{"formula": "a single Pt adatom at an A step (with a square microfacet) of Co(0001)", "xc": "r2SCAN+rVV10", "remark": "this method missed its lab check on barriers", "hopping barrier on the upper terrace [eV]": 0.136, "hopping barrier along the step's foot [eV]": 0.548, "barrier for descending the step by a hop, from its upper edge [eV]": 0.835, "Ehrlich-Schwoebel barrier by a hop (descent saddle less terrace saddle) [eV]": 0.604, "barrier for descending the step by exchange, from its upper edge [eV]": 0.018, "Ehrlich-Schwoebel barrier by exchange (descent saddle less terrace saddle) [eV]": -0.213}
{"formula": "Ni at a Σ = 13 (431)[1̄11] symmetric tilt GB in body-centred cubic Mo", "case": "most stable interstitial site, one solute atom per 1.01 nm²", "xc": "r2SCAN", "remark": "this method missed its lab check", "segregation energy from a substitutional site in bulk Mo (negative if bound) [eV]": -0.53}
{"formula": "amorphous In-Ga-Zn oxide (In:Ga:Zn = 1:4:1)", "case": "O atom (bonded to 2 Ga and 2 Zn; 2.55 Å from the defect) at an O vacancy with one H 2.5 Å away (charge +1; as H on metal; the missing O was bonded to 3 Ga; the metals nearest to the vacant site are Ga at 1.8 Å, Ga at 2.2 Å, Ga at 2.3 Å, Zn at 2.8 Å and Ga at 3.1 Å)", "xc": "r2SCAN", "remark": "such values missed their lab check; a learned potential made the glass", "quadrupole coupling C_Q of ¹⁷O [MHz]": -2.32, "field-gradient asymmetry η": 0.53}
{"formula": "SiCl₄* → SiCl₃* + Cl* on the Si-terminated NiSi₂(111) surface with 5.2 CH₂CHCH₂/nm² preadsorbed", "case": "1.15 nm² cell", "xc": "harmonic transition-state theory on r2SCAN+rVV10//rev-vdW-DF2", "remark": "the same calculation in rev-vdW-DF2 missed its lab check on clean surfaces' barriers; the surface itself rearranges; the layer has a lower arrangement that the search missed; the search may have missed a lower arrangement of the layer; the barrier may be too low, as DFT didn't follow the whole path; may be too fast, as any rise to the separated fragments isn't counted", "log10 of the forward rate constant in s⁻¹ (200 °C)": -13.7, "log10 of the forward rate constant in s⁻¹ (300 °C)": -9.0, "log10 of the forward rate constant in s⁻¹ (400 °C)": -5.7}
{"formula": "a-InGaZnO₄ at a low density of 5.53 g/cm³", "case": "11 O atoms (those within 4 Å of the defect) at an O vacancy (charge 0; the missing O was bonded to 2 In and 2 Ga; nearest metals Ga at 1.8 Å, In at 1.9 Å, Ga at 2.4 Å, In at 2.6 Å and Ga at 3.4 Å)", "xc": "r2SCAN", "remark": "not checked against measurements; a learned potential made the glass", "mean initial-state O 1s binding-energy shift (relative to the same atoms without the defect) [eV]": -0.03}
{"formula": "BAs", "sg": "F4̄3m", "case": "iron on the boron sublattice at the As-core 90° Shockley partial dislocation, Burgers vector 1/6⟨112⟩, line along ⟨110⟩, glide plane (111), core structure: glide set, with the double-period reconstruction, one defect per 13.5 Å of line", "xc": "r2SCAN", "remark": "this method missed its lab check in Si; the core shifts or is rebuilt, so it depends on the defects' spacing; includes the potential of a charged line, which depends on the cell; an electronic state is unsure", "binding energy to the dislocation (positive if they attract, Fermi level 0.11 eV above the valence band) [eV]": 2.05, "binding energy to the dislocation (positive if they attract, Fermi level 0.54 eV above the valence band) [eV]": 3.06}
{"formula": "lone Ga ad-atom on Ir(111)", "xc": "transition-state theory on RPBE with r2SCAN+rVV10's prefactor", "remark": "the same calculation in r2SCAN+rVV10 missed its lab check on barriers", "rate per path of hopping in the easiest direction (25 °C) [s⁻¹]": 6.8e+10}
{"formula": "splitting of chemisorbed SiHF₃ into adsorbed SiHF₂ and a fluorine adatom on Si-terminated Mo₅Si₃(110)", "xc": "RPBE//rev-vdW-DF2", "remark": "the reactant is unbound in this method, so this means little", "activation barrier from the adsorbed reactant [eV]": 1.13}
{"formula": "clean InAs(001) with the β2(2×4) reconstruction", "case": "reaction SiH4(g) → SiH3* + H* (dissociative adsorption) at the two atoms of one dimer (bare As and bare As), the dimer is a top one, 2.96 nm² cell", "xc": "HSE06-D3(BJ)//r2SCAN+rVV10", "remark": "not checked against measurements", "adsorption energy before reaction (negative if bound) [eV]": -0.43, "reaction energy (from the separated reactants to the product) [eV]": 0.03}
{"formula": "amorphous Ga-Zn oxide (Ga:Zn = 1:2)", "case": "O atom (bonded to 2 Ga and 2 Zn; 2.75 Å from the defect) at an O vacancy (charge 0; the missing O was bonded to 1 Ga and 2 Zn; nearest metals Ga at 1.5 Å, Zn at 1.5 Å, Zn at 1.9 Å, Ga at 3.0 Å and Zn at 3.3 Å)", "xc": "r2SCAN", "remark": "not checked against measurements; a learned potential made the glass; with the core hole its sign may differ", "initial-state O 1s binding-energy shift (relative to its element's mean in the defect-free film) [eV]": 0.69, "initial-state O 1s binding-energy shift (relative to the same atom without the defect) [eV]": -0.12}
{"formula": "vanadium nitride (V₂N)", "sg": "P3̄1m", "case": "substitutional germanium on the nitrogen site (Ge(N)), the lowest of the inequivalent sites", "xc": "r2SCAN", "Bader charge of Ge [e]": -1.29, "magnetic moment of Ge [μB]": 0, "relaxation volume [Å³]": 15.7, "shortest Ge-V distance [Å]": 2.28, "shortest Ge-N distance [Å]": 2.90}
{"formula": "the gas-phase ligand exchange WOF4 + In(CH3)3 → WO(CH3)F3 + In(CH3)2F", "xc": "PBE0-D3(BJ)//ωB97X-D3(BJ)", "remark": "not checked against measurements", "transition-state enthalpy at 298 K (relative to the separated reactants, singlet path, step 2 of 2) [kJ/mol]": 14.5}
{"formula": "S-decorated O vacancy near the interface of amorphous HfO₂ on amorphous In₃GaZn₂O₈", "case": "0.1 Å into the amorphous HfO2 from interface 1", "xc": "TASK", "remark": "one site in one model; a metastable level in HSE06; the glass itself may hold the carrier; the defect moves or rebonds away from this site; includes a wider rearrangement of the stack; the same calculation in HSE06 missed its lab check", "transition level above valence band of amorphous In3GaZn2O8 (+6/+5) [eV]": 1.32}
{"formula": "heavily doped InP (F-43m) with 3.12% substitution of In by Ca ([Ca] = 6.1×10²⁰ cm⁻³)", "case": "periodic array of neutral dopants, at the undoped r2SCAN+rVV10 lattice, no spin-orbit coupling", "xc": "HSE06 on r2SCAN geometries", "remark": "not checked against measurements", "band velocity relative to the undoped band's (corrected for the array's band folding, at the Fermi surface)": 0.86, "spectral weight kept by the unfolded band (at the Fermi surface) [%]": 90, "share of the band on Ca (at the Fermi surface) [%]": 1.9, "share of the band on the replaced atom before doping (at the Fermi surface) [%]": 0.8}
{"formula": "lone Pb ad-atom on Rh(111)", "xc": "PBEsol", "remark": "the same calculation in r2SCAN+rVV10 missed its lab check on barriers", "hopping diffusion barrier in the easiest direction [eV]": 0.084}
{"formula": "gallium phosphide (GaP)", "case": "Geᵢ diffusion, path: the lowest for long-range travel, charge 0", "xc": "r2SCAN", "remark": "a rival form or path lies close; not checked against measurements", "migration volume (positive if pressure raises the barrier) [Å³]": 0.4, "slope of the migration barrier with tensile biaxial strain in the (001) plane (minimum over orientations) [meV/%]": -36, "slope of the migration barrier with tensile biaxial strain in the (001) plane (maximum over orientations) [meV/%]": 62, "slope of the migration barrier with tensile strain under uniaxial stress along [110] (minimum over orientations) [meV/%]": -91, "slope of the migration barrier with tensile strain under uniaxial stress along [110] (maximum over orientations) [meV/%]": 55}
{"formula": "Si₂H₆* → 2 SiH₃* at the Si-terminated CoSi₂(111) surface covered beforehand by 6.3 CH₂CHCH₂ per square nanometre", "case": "1.12 nm² cell", "xc": "harmonic transition-state theory on optB88-vdW//rev-vdW-DF2", "remark": "the same calculation in rev-vdW-DF2 missed its lab check on clean surfaces' barriers; the surface itself rearranges; the layer rearranges into a higher form than its reference, and a lower one may exist; the search may have missed a lower arrangement of the layer; no saddle, and the path may rise further", "log10 of the backward rate constant in s⁻¹ (300 °C, per site at unit coverages)": 0.3}
{"formula": "an extra C atom in amorphous Ta36Si14N50", "case": "in one cell, at the most stable site, with nearby atoms Si 1.91, Ta 2.08, Ta 2.15, Ta 2.28 Å away, without zero-point energy", "xc": "RPBE on rescaled r2SCAN geometries", "remark": "not checked against measurements; a cell of the glass isn't fully settled; a most stable site has a host atom moved to another place, and a lower one may have been missed; a learned potential made the glass", "solution energy at the most stable site (per atom, from diamond) [eV]": 0.25}
{"formula": "molybdenum silicide (Mo₃Si)", "sg": "Pm3̄n", "case": "substitutional potassium on the silicon site (K(Si)), rich limits set by the pure elements or spontaneous vacancies, ignoring other compounds", "xc": "PBEsol on r2SCAN geometries", "remark": "not checked against measurements", "solution energy (Mo-rich, K from bulk K) [eV]": 7.44, "solution energy (Si-rich, K from bulk K) [eV]": 8.92}
{"formula": "an O vacancy near the interface of amorphous SiO2 on β-Ga2O3(-201)", "case": "2.9 Å into the β-Ga2O3 from interface 1, at a site bonded to 4 Ga", "xc": "HSE06", "remark": "one site in one model; not converged with the cell's size; this method missed its lab check; includes rebonding", "mass-weighted displacement ΔQ between the charge states (+2/0) [amu^½ Å]": 15.6}
{"formula": "aluminum arsenide (AlAs)", "case": "tellurium–beryllium complex (Te(As)–Be(Al)), charge 0, C3v symmetry", "xc": "RPBE at r2SCAN's lattice", "mean distance from Be to 3 As neighbours (for the defect's Be, 64-site cell, one k-point) [Å]": 2.259}
{"formula": "reaction Ru(acac)3(g) + 15/2 O2(g) → Ru(s) + 6 CO2(g) + 9 CO(g) + 21/2 H2(g)", "case": "acac: acetylacetonate", "xc": "ωB97M-V with measured sublimation enthalpies", "remark": "this method missed its lab check", "reaction enthalpy at 298 K [eV]": -22.67}
{"formula": "amorphous In-Ga-Zn oxide (In:Ga:Zn = 1:1:4)", "case": "Ga atom (bonded to 4 O; 3.94 Å from the defect) at interstitial H (charge -1; as a hydroxyl; nearest metals Zn at 2.3 Å, Zn at 2.5 Å, Zn at 2.5 Å, Zn at 2.6 Å and Zn at 2.9 Å)", "xc": "r2SCAN", "remark": "not checked against measurements; a learned potential made the glass; metals trap two of the electrons, and in HSE06 such forms are almost never as stable as charge +1; includes a lasting rearrangement of the glass; without the cell's charged background, about 0.2 eV higher per unit of positive charge; with the core hole its sign may differ", "initial-state Ga 1s binding-energy shift (relative to its element's mean in the defect-free film) [eV]": -0.08, "initial-state Ga 1s binding-energy shift (relative to the same atom without the defect) [eV]": 0.05}
{"formula": "Ni at the coincidence interface of Mo(110) with TiN(001)", "case": "one solute atom per 0.84 nm², matched at 12:10 surface cells, rotated by 26.2°, TiN strained by -1.9% and -4.1%", "xc": "RPBE", "remark": "the same calculation in r2SCAN missed its lab check; an idealized interface, with no sites tried inside the TiN; the fracture surfaces are metastable", "Rice-Wang change in the work of separation per solute atom (negative if embrittling) (solute on the TiN fracture surface) [eV]": 2.93}
{"formula": "α-Ga₂O₃ (R-3c) doped with Zr on 1.56% of the Ga sites (6.5×10²⁰ cm⁻³)", "case": "periodic array of neutral dopants, at the undoped r2SCAN lattice", "xc": "r2SCAN", "remark": "not checked against measurements", "change from spin-orbit coupling in the Fermi level's depth in the band (undoped host with as many electrons in rigid bands) [eV]": 0.000}
{"formula": "the gas-phase ligand exchange RhCl(CO)2 + GeH4 → RhH(CO)2 + GeH3Cl", "xc": "ωB97M-V//ωB97X-D3(BJ)", "remark": "not checked against measurements", "transition-state enthalpy at 298 K (relative to the separated reactants, singlet path, step 1 of 2) [kJ/mol]": -74.5}
{"formula": "Ru(EtCp)2 adsorbed on Al-terminated RuAl(100) precovered with 1.9 CH3CH(CH2)CH3 per nm²", "case": "1.61 nm² cell", "xc": "RPBE//rev-vdW-DF2", "remark": "the same calculation in rev-vdW-DF2 missed its lab check on clean surfaces", "adsorption energy (negative if bound) [eV]": 0.35, "change in adsorption energy from the clean surface (positive if weaker) [eV]": 0.06}
{"formula": "aluminum nitride (AlN)", "case": "nitrogen–scandium complex (Nᵢ–Sc(Al)), charge -1, Cs symmetry", "xc": "PBEsol at r2SCAN's lattice", "bond length N-N (at the defect) [Å]": 1.476}
{"formula": "Pt adatom on freestanding pristine 1H-WSe₂ monolayer, biaxially stretched by 6%", "case": "at the transition state for passing through", "xc": "r2SCAN+rVV10", "distance from the sheet's mid-plane [Å]": 1.00, "Bader charge of Pt [e]": -0.41, "Hirshfeld moment of Pt [μB]": 0.00, "net spin moment [μB]": 0.0, "shortest Pt-Se distance [Å]": 2.42, "shortest Pt-W distance [Å]": 2.47}
{"formula": "attack of HF₂⁻, accompanied by NH₄⁺, that cleaves the Al–N bond of Al(OH)₂(H₂O)-NHAl(OH)₂(H₂O) (a molecular model of AlN) in water", "case": "3 further explicit waters, etchant at 1 mol/L, its parts already together, a path on which the metal first binds the new group", "xc": "r2SCAN-D4/SMD//B3LYP-D4", "remark": "this method missed its lab check; includes the metal's uptake of water; the metal may hold too few waters; forms with a further bridge, which can be much lower, were left out", "Gibbs energy of the first transition state relative to the separated reactants (Al-F forms, 25 °C) [kJ/mol]": -12.4, "Gibbs energy of the second transition state relative to the separated reactants (Al-F forms, 25 °C) [kJ/mol]": -27.8}
{"formula": "vacancy-compensated Si-doped rocksalt ZnO (Si on 4.17% and vacancies on 4.17% of all cation sites)", "case": "stress-free, one quasi-random Zn44Si2O48 cell", "xc": "r2SCAN+rVV10", "effective coordination number of Zn": 5.8, "mean bond length of Zn [Å]": 2.115, "effective coordination number of Si": 6.0, "mean bond length of Si [Å]": 1.819, "effective coordination number of O": 5.4, "mean bond length of O [Å]": 2.088}
{"formula": "2H-WS₂", "sg": "P6₃/mmc", "case": "substitutional titanium on the tungsten site (Ti(W)), net spin 0 μB at charge 0 and 1 μB at charge -1", "xc": "HSE06", "mass-weighted displacement ΔQ between the charge states (0/-1) [amu^½ Å]": 0.35, "largest displacement of an atom between the charge states (0/-1) [Å]": 0.01}